NiSi, slab model of the (001) surface, ≈8 Å thick, Ni → Co substitution at the outermost Ni sites by r2SCAN -> density of states within about 0.2 eV of the Fermi level 0.387 states/eV per atom
tetragonal AgAl5Se8 in P-42m, no. 111 by PBE0 -> calculated band gap 2.87 eV
(100) tetragonal CaIrSn3 surface in I4mm, no. 107, 9.5 Å thick film by PET-OMAD-S (machine-learned potential) -> surface energy 0.66 J/m²
SrCaZnAs2 in Cmc21, S substituting for As (6-fold site), 1 in 12 by PBEsol -> calculated widest gap near the Fermi level 0.640 eV, calculated gap between filled and empty levels 0.000 eV
TlNO2 in P3121 by LDA -> mean electron effective mass 1.01 electron masses
(100) tetragonal CaMgSb surface in I4/mmm, no. 139, 4.4 Å thick film by MS-PBEl -> calculated band gap 0.45 eV
orthorhombic PdHgRh2O6 in Cmmm, no. 65, chlorine dopant on an oxygen site (Cl_O) (2-fold site), 1 out of 18 by rMS-RPBEl (remark: doubtful: it includes the strain energy of another functional's geometry) -> substitution energy 1.53 eV
CuAgNb2O6 in P21 by PBEsol -> formation energy -1.91 eV per atom